DFT results

Q: What does r²SCAN+rVV10 give for one W atom on free-standing monolayer 1T-HfS2 with one S vacancy in the upper face (where it lands from below)?
A: The electrons lost by W according to Bader charge analysis is 0.40 e, the nearest-neighbour W–S distance is 2.30 Å and the nearest-neighbour W–Hf distance is 2.79 Å.

Task: estimate the HSE06+D3(BJ) result for a Se vacancy with added 2 F near the interface of amorphous HfO2 on monolayer WSe2 (1.6 Å from interface 1 in monolayer WSe2) (remark: one site in one model).
Answer: net spin magnetic moment in charge state -1 1 Bohr magnetons and largest Hirshfeld atomic magnetic moment, on W, in charge state -1 0.78 Bohr magnetons

Q: What does DD-RSH-CAM give for an interstitial ruthenium atom (Ru_i) in bixbyite diindium trioxide (remark: a lower state may be missing; less sure for a partly filled d or f shell; an unsure finite-size correction; the carriers may be the host's own; a charge may not be stable; the host's gap may be too wide; this method missed its lab check)?
A: The (5+/4+) CTL above the VBM is 0.88 eV and the (5+/4+) CTL below the CBM is 2.79 eV.

Q: What does PBE0-D3(BJ)/SMD//B3LYP-D4 give for OH⁻-mediated Si–Ge bond scission in the SiGe model cluster SiH(GeH3)F-GeH3 in water (3 additional explicit H₂O, etchant at 1 mol L⁻¹, associative reaction path) (remark: this method missed its lab check; in ωB97M-V/SMD it lies below a neighboring minimum, so is no barrier from that side)?
A: The G_rel of the 1st TS (Si–O formation with 2-fold H transfer, 25 °C, separated reactants as reference) is 34.5 kJ/mol.

Q: What does transition-state theory on ωB97M-V//r²SCAN+rVV10 give for the reaction O-H* + Ru(tmm)(CO)3 → O-Ru(CO)3(tmm·H)* (Ru(tmm)(CO)3 = tricarbonyl(trimethylenemethane)ruthenium) at a full inhibitor layer of (dimethylamino)trimethylsilane (bound by SiMe3(NMe2) + H* → SiC3H9* + C2H7N; 2.7 per nm²) on amorphous Al2O3 with 7.2 OH per nm² (1.11 nm² cell, gas at 10 Pa) (remark: not checked against measurements; one patch of a glass that a learned potential made; the product can fall back, so it assumes a further step that takes 1 s; the slab has a lower form; with estimated vibrations)?
A: The log10 of the net turnover frequency in s⁻¹ at 150 °C, neglecting competing reactions is -24.7, the log10 of the net turnover frequency in s⁻¹ at 250 °C, neglecting competing reactions is -22.7 and the log10 of the net turnover frequency in s⁻¹ at 350 °C, neglecting competing reactions is -21.3.

Q: What does HSE06-D3(BJ)//r²SCAN+rVV10 with a ωB97M-V cluster correction give for the etch step (*Si)2SiF2 + H2O(g) → (*Si)SiF2(OH) + *SiH (H2O breaking the Si-Si back bond; once the site has reacted with 1 F2) on Si(111), with one F on each top Si atom (1.15 nm² cell) (remark: r2SCAN+rVV10 missed its lab check on barriers; a higher saddle may lie on the way; an adsorbed atom starts beneath the surface; other bonds change too; the saddle covers only a later part of the step; the saddle covers only part of the step)?
A: The E_a (reverse) is 1.55 eV.

Task: estimate the r²SCAN+rVV10 with HSE06 band edges result for oxygen at the selenium position (OSe) in gamma-indium(II) selenide (substitutional site 3a, coordination number 3 with In ligands, mean bond length at the site 2.65 Å).
Answer: only stable charge state 0.00 e

Q: What does r²SCAN ΔSCF on r²SCAN+rVV10 geometries give for a Zr atom (bonded to 4 N, and to O of the surface) of intact adsorbed Zr(NMe2)4 on OH-terminated amorphous InGaZnO4 (6.9 OH nm⁻²) (adsorbed at a surface density of 0.86 × 10¹⁴ per cm²) (remark: its lab check passed, but had no case like this; one small patch, and a learned potential made the glass; the surface is metastable, as it has a lower form; its calibration, in a metal, may not carry over; at best metastable, as a reacted form is lower; less sure for a transition metal in a compound)?
A: The Zr 3d5/2 XPS peak position on a binding-energy scale zeroed at the adsorbate-free surface's vacuum level and calibrated with one measured line is 185.45 eV.

Q: What does ωB97X-D3(BJ) give for gaseous GaMe(Me-amd)⁻ (singlet, anion of: (N,N'-dimethylacetamidinato)(methyl)gallium)?
A: The vibrational zero-point energy is 4.468 eV.

Task: estimate the r²SCAN+rVV10//rev-vdW-DF2 result for the reaction C2H5* → CH3* + CH2* on Co/Si-terminated CoSi(100) (remark: not checked against measurements; the slab's lower magnetic state isn't used).
Answer: energy change of the surface reaction, each species adsorbed on its own 0.21 eV

Task: estimate the HSE06 result for tin at the silicon position (SnSi) in low quartz (silicon(IV) oxide) (minimum-energy configuration at every charge state) (remark: not checked against measurements).
Answer: defect relaxation volume for q = 0 13.4 Å3, strain derivative of the formation energy in charge state 0 under tensile biaxial strain in the (001) plane -49 meV/%, minimum ∂E_form/∂ε over orientations, uniaxial tension along [100] with lateral relaxation, charge state 0 -39 meV/% and rate of change of the formation energy with uniaxial-stress tensile strain along [100], q = 0, highest value over orientations 7 meV/%

Task: estimate the LDA result for wz-BeO with a cation-site Mg concentration of 25% (zero pressure, one Be36Mg12O48 SQS, single-domain state) (remark: not checked against measurements).
Answer: stiffness matrix element C11 335 GPa, stiffness matrix element C12 135 GPa, stiffness matrix element C13 123 GPa, stiffness matrix element C33 317 GPa and stiffness matrix element C44 104 GPa

Q: What does ωB97M-V//ωB97X-D3(BJ) give for the gas-phase fragmentation of SnOBr2⁺ to O⁺ and neutral SnBr2 (remark: not checked against measurements)?
A: The ΔE of dissociation at 0 K is 6.63 eV.

Task: estimate the rev-vdW-DF2 result for the O-transfer step from adsorbed CH2CO to the Cu(111) surface, CH2CO* → CH2C* + O* (remark: this method missed its lab check).
Answer: reaction barrier measured from the adsorbed reactant 1.32 eV and saddle-point energy with respect to the gaseous reactant 0.93 eV

Q: What does RPBE//rev-vdW-DF2 give for the reaction RuOF4* + B* → RuOF3* + BF* on the Ru(0001) surface (remark: a lower path, on which other bonds change too, may exist)?
A: The activation energy relative to the separately adsorbed reactants is 1.01 eV.

Task: estimate the harmonic transition-state theory on optB88-vdW//rev-vdW-DF2 result for the reaction BC* → B* + C* on Si-terminated tetragonal MoSi2(112) (remark: the same calculation in rev-vdW-DF2 missed its lab check on barriers; the surface itself rearranges; an adsorbed atom has sunk below the surface; the saddle has no imaginary mode on a rigid slab).
Answer: log10 of the reverse rate constant in s⁻¹ at 300 °C, per site at unit coverages 4.4

Q: What does r2SCAN give for Pb on Pt's site at the top of the slip by 1/6[11-2] on (111) in Pt in Fm-3m (remark: not checked against measurements)?
A: The E_seg at the site nearest the fault plane, negative for binding is -0.262 eV and the Δγ per 1% of sites (dilute random solution estimate) is -11.5 mJ/m².

Q: What does r²SCAN-D4//ωB97X-D3(BJ) give for the gas-phase dissociation TaCl4Br → TaCl4 + Br (remark: not checked against measurements)?
A: The bond dissociation energy D_0 is 3.11 eV.

Q: What does PBE0-D3(BJ)/SMD//B3LYP-D4 with 12 explicit outer waters give for the solution-phase equilibrium [Ru(HO2)2(H2O)4]⁺ ⇄ [Ru(HO2)2(OH)(H2O)3] + H⁺ (solvent: water) (ligand, in any protonation state: peroxide) (remark: the same calculation in ωB97M-V/SMD missed its lab check; the method's mean absolute error on like measurements is 2.2 log units)?
A: The −log K_a at 25 °C is 6.1.

Task: estimate the HSE06 on r²SCAN+rVV10 geometries result for a 5-layer stack of BN in Ab Bc Cb Bc Ca stacking (sites lettered from the bottom, anions in capitals) (remark: not checked against measurements).
Answer: calculated band-gap energy 5.47 eV

Q: What does r²SCAN with semicore states give for an In atom (bonded to 6 O at 2.11 to 2.32 Å) in amorphous phase of In-Ga-Zn-O with 10:1:1 cation stoichiometry (quenched structure 1, no defects) (remark: such values missed their lab check, which had only other elements; a learned potential made the glass)?
A: The ¹¹⁵In nuclear quadrupole coupling constant (C_Q) is 197 MHz.

Task: estimate the r2SCAN result for a Zn atom (bonded to 4 O; 2.54 Å from the defect) at an O vacancy holding two H (charge +2; as one H on metal and a hydroxyl; the missing O was bonded to 2 In and 2 Zn; nearest metals Zn at 1.8 Å, Zn at 2.3 Å, In at 2.5 Å, In at 2.6 Å and Zn at 2.8 Å) in amorphous In-Zn-O with In:Zn = 1:3 (remark: such values missed their lab check; a learned potential made the glass).
Answer: ⁶⁷Zn NMR quadrupolar coupling parameter C_Q 23.5 MHz and asymmetry parameter η of the electric field gradient tensor 0.35

Task: estimate the TASK result for interstitial H near the interface of amorphous HfO2 on amorphous SiO2 (0.7 Å into the amorphous SiO2 from interface 2, bonded to 1 O at charge +1, bonded to 1 Hf at charge -1) (remark: one site in one model; its depth differs with its charge; the same calculation in HSE06 missed its lab check).
Answer: thermodynamic transition level ε(+1/-1) relative to the valence band maximum of amorphous HfO2 3.09 eV

Q: What does transition-state theory on r²SCAN+rVV10 give for the reaction O-H* + Hf(NEtMe)4 → O-Hf(NEtMe)3* + HNEtMe (Hf(NEtMe)4 = tetrakis(ethylmethylamido)hafnium) at a full inhibitor layer of butanethiol (bound by BuSH + OH* → C4H9S* + H2O; 3.3 per nm²), less one molecule per cell, on amorphous HfO2 with 6.7 OH per nm² (1.19 nm² cell, gas at 10 Pa) (remark: not checked against measurements; one patch of a glass that a learned potential made; with estimated vibrations)?
A: The log10 of the desorption rate constant of the gaseous product in s⁻¹ at 250 °C is 12.7 and the log10 of the reactive uptake coefficient at 250 °C is -0.5.

Q: What does ωB97M-V//ωB97X-D3(BJ) give for gaseous CH3CHNCH(CH3)2 (remark: not checked against measurements)?
A: The adiabatic ionization energy (AIE) is 8.46 eV.

Task: estimate the r2SCAN result for 3.12 cat.% Ge-doped tetragonal ZrO2 (P42/nmc) with 3.12% uncompensated O vacancies per O site (cell and ions relaxed to zero stress, single Zr31GeO62 SQS cell) (remark: not checked against measurements).
Answer: shortest pseudocubic lattice parameter 5.093 Å, second-longest pseudocubic lattice parameter 5.093 Å and longest edge of the pseudocubic cell 5.219 Å

Q: What does LAK on r²SCAN geometries give for 4H-SiC:Bi (P63mc, 1.56% of Si sites, [Bi] = 7.6×10²⁰ cm⁻³) (periodic supercell, dopant charge state q = 0, k site next to 4 C, undoped r2SCAN cell parameters, site point group 3m, SOC not included) (remark: not checked against measurements; another form is close in energy, and other methods may prefer it)?
A: The spin-down (minority) shift on doping of the lowest branch of the split conduction band edge is -0.418 eV, the minority-spin spectral weight of the lowest CBM sublevel is 11 %, the dopant-induced shift ΔE of the second-lowest sublevel of the minority-spin conduction-band edge is -0.046 eV, the spectral weight of the second-lowest minority-spin level derived from the conduction-band edge is 66 %, the shift on doping of the third-lowest level into which the conduction band edge splits (minority spin) is 0.060 eV and the spectral weight of the third-lowest level into which the conduction band edge splits (minority spin) is 18 %.

Task: estimate the ωB97M-V//ωB97X-D3(BJ) result for gaseous WOCl4(PMe3) (name: tetrachlorooxo(trimethylphosphine)tungsten).
Answer: contribution of chlorine 3p atomic orbitals to the molecular orbital that loses an electron on vertical ionization 57 %, contribution of phosphorus 3p atomic orbitals to the molecular orbital that loses an electron on vertical ionization 22 %, contribution of carbon 2p atomic orbitals to the molecular orbital that loses an electron on vertical ionization 5 %, contribution of tungsten 5d atomic orbitals to the molecular orbital that loses an electron on vertical ionization 4 %, contribution of phosphorus 3s atomic orbitals to the molecular orbital that loses an electron on vertical ionization 4 % and rms radius of the hole orbital for vertical ionization 2.3 Å

Q: What does ωB97M-V//ωB97X-D3(BJ) give for gaseous Ge(OH)(acac) (name: (acetylacetonato)(hydroxo)germanium)?
A: The C 2p component of the MO hosting the attached electron after geometry relaxation of the anion is 65 %, the O 2p component of the MO hosting the attached electron after geometry relaxation of the anion is 20 %, the H 1s component of the MO hosting the attached electron after geometry relaxation of the anion is 9 %, the fraction of the relaxed anion's excess-electron orbital outside the occupied free-atom shells is 4 % and the √⟨r²⟩ of the excess-electron orbital at the anion's equilibrium structure is 2.1 Å.

Task: estimate the r2SCAN result for t-ZrO2:Ga (P42/nmc) with 6.25% Ga on the cation sublattice and 1.56% charge-compensating V_O on the O sublattice (epitaxially strained to the (111) plane of the polar phase at 0% biaxial strain, in its own lowest-energy orientation, single Zr30Ga2O63 SQS) (remark: not checked against measurements).
Answer: shortest pseudocubic lattice parameter 5.082 Å, second-longest pseudocubic lattice parameter 5.089 Å and longest edge of the pseudocubic cell 5.231 Å

Task: estimate the r²SCAN-D4//ωB97X-D3(BJ) result for the gas-phase dissociative ionization e⁻ + HfCl(NMe2) → HfCl + NMe2⁺ + 2 e⁻ (remark: not checked against measurements; the spin-orbit correction may lower a closed shell slightly too much; a ground state's spin is unsure; the ion is taken intact, though it has a lower isomer).
Answer: reaction threshold energy from thermochemistry at 0 K 12.68 eV

Q: What does RPBE give for an isolated Ru adatom on Co(0001) whose top layer contains Ta at a fraction of 1/4 (remark: the added element's arrangement is assumed)?
A: The shortest interatomic distance to Co at the equilibrium adsorption site (lowest in energy) is 2.36 Å, the perpendicular height over the clean surface's highest atom, in the most favorable site is 1.64 Å, the QTAIM (Bader) charge at the minimum-energy site is -0.24 e and the adatom local spin magnetic moment, magnitude, by Hirshfeld analysis at the energetically most favorable site is 1.81 Bohr magnetons.